Computed values

tetragonal Co9LaSi4 in I4/mcm, No. 140 was studied in DFT (r2SCAN), where its formation energy equals -0.39 eV/atom. tetragonal CrCsF3 in I4/mcm, No. 140 was studied in r2SCAN+rVV10, where its formation energy equals -2.92 eV/atom.